Calculated properties

The (0 0 1) facet of Ni3Si4 in C2/m (4.5 Å thick film) was studied in r2SCAN, where its theoretical electronic band gap equals 0.00 eV.

Al3NiRh2 in P2/m was studied in HSE06, where its theoretical electronic band gap equals 0.00 eV.

Within PBEsol, InAuCd in F-43m is found to have a volume of 22.6 Å³ per atom.

Within r2SCAN, HgAlGaSe2 in C2/m is found to have a formation enthalpy of -0.60 eV/atom.

A substitutional Zn impurity at the Sn site (Zn_{Sn}) (site 3 of 3) in BiSn5Mg6 in C2/m (on 1 of 10 sublattice sites) was studied in PET-OMat-S (machine-learned potential), where its energy of substitution equals 0.18 eV.

Within CHGNet 0.3.0 (machine-learned potential), the (100) surface of V2O3 in C2/m (9.9 Å film) is found to have a surface energy γ of 0.74 J/m2.

Within PBEsol, VMnGa in I4mm is found to have a Debye temperature from elastic constants of 495.3 K.

Within r²SCAN+D3(BJ)-ATM, Ir substituting for Si (4-fold site) in BaSi4O9 in P-6c2 (1 in 8) is found to have a net magnetic moment of the simulation cell (spin only) of 1 Bohr magnetons and a largest local spin magnetic moment μ_spin of 0.405 Bohr magnetons.

A neutral vacancy on the Sn sublattice (V_{Sn}) (site 1 of 2) in Sn2PbS3 in P-1 (calculated in a cell of 36 atoms) was studied in r2SCAN, where its avg. 1NN radial relaxation around the defect (+ outward, − inward) equals 0.155 angstrom and its displacement d_max of the most displaced host atom equals 0.294 angstrom.

Within r²SCAN+SOC, a neutral vacancy on the Se sublattice (V_{Se}) (site 2 of 3) in La8P3Se5 in R-3m (calculated in a cell of 32 atoms) is found to have a N(E) within ~0.4 eV of EF of 0.477 states/eV per atom.

Within r²SCAN+D3(BJ), a neutral vacancy on the Al sublattice (V_{Al}) in Al2InNP2 in Imm2 (30-atom supercell, referenced to the pure elements) (remark: doubtful: it includes the strain energy of another functional's geometry) is found to have a defect formation energy of 6.31 eV.

Within HSE06, a substitutional Re impurity at the Mo site (Re_{Mo}) in MoVC in P3m1 (11.1% Re substitution) is found to have a N(E) within ~0.4 eV of EF of 0.385 states/eV per atom.

The (0 0 1) facet of SnCr4S8 in F-43m (10.0 Å thick film) was studied in HSEsol (remark: doubtful: this k-mesh is coarse for a metal), where its ionization energy equals 6.12 eV.

Within PBEsol, Sc substituting for Cu (site 1 of 2) in kesterite Cu2ZnGeS4 in I-4 (1 in 8) (remark: doubtful) is found to have a net magnetic moment of the simulation cell (spin only) of 0.372 Bohr magnetons and a largest local spin magnetic moment μ_spin of 0.092 Bohr magnetons.

A neutral vacancy on the Zn sublattice (V_{Zn}) (site 2 of 4) in Zn4Mg3S7 in Cm (calculated in a cell of 42 atoms) was studied in DSH, where its theoretical widest band gap in the vicinity of the Fermi level equals 3.137 eV, its net magnetic moment of the simulation cell (spin only) equals 2 Bohr magnetons and its largest local spin magnetic moment μ_spin equals 0.406 Bohr magnetons.

A substitutional P impurity at the Se site (P_{Se}) in stannite SnCdAg2Se4 (on 1 of 20 sublattice sites) was studied in PET-OMat-S+D3(BJ) (machine-learned potential), where its energy of substitution equals 1.17 eV.

A neutral vacancy on the Cl sublattice (v_{Cl}) in VCrCsCl6 in P312 (calculated in a cell of 27 atoms) was studied in PBEsol+DMFT, where its largest long-lived d-shell local moment in the paramagnetic state equals 3.944 Bohr magnetons and its largest instantaneous d-shell magnetic moment equals 3.998 Bohr magnetons.

A substitutional I impurity at the Te site (I_{Te}) (site 2 of 4) in TiHfTe4 in P-3m1 (on 1 of 24 sublattice sites) was studied in r²SCAN+D3(BJ), where its cell parameter a equals 3.883 angstrom, its c equals 26.72 angstrom, its average bond length at the dopant site (3 nearest neighbors) equals 2.930 angstrom and its relative change in volume per atom equals 1.575 %.

Within AM05, the (010) surface of Tl3SeF in P21/m (4.2 Å film) (remark: doubtful: it includes the strain energy of another functional's geometry) is found to have a surface energy γ of 0.08 J/m2.

Sn2VHfO8 in Immm was studied in vdW-DF2, where its Hill shear modulus equals 89.78 GPa, its VRH Young's modulus equals 230.4 GPa, its highest phonon frequency at q = 0 for the cell used in the calculation equals 747.1 cm^-1, its largest local spin magnetic moment μ_spin equals 0.943 Bohr magnetons, its enthalpy of mixing ΔH_mix from the Cmmm end members VSnO4 and HfSnO4 equals 19.09 meV atom⁻¹ and its νH equals 0.283.

AuCo4Zr in F-43m was studied in PBEsol+DMFT, where its largest long-lived d-shell local moment in the paramagnetic state equals 0.705 Bohr magnetons and its largest instantaneous d-shell magnetic moment equals 1.565 Bohr magnetons.

Within r2SCAN, ReLaK2N4 in I-4 is found to have an electron effective mass of 0.92 mₑ.

A substitutional Ag impurity at the Rh site (Ag_{Rh}) in GaRh2V in I4/mmm (on 1 of 16 sublattice sites) was studied in r²SCAN+rVV10 (remark: doubtful: it includes the strain energy of another functional's geometry), where its energy of substitution equals 1.90 eV.

Within r2SCAN, a substitutional In impurity at the Sr site (In_{Sr}) in AlSr2BaO4F in I4/mcm (on 1 of 8 sublattice sites) is found to have an energy of substitution of 5.17 eV.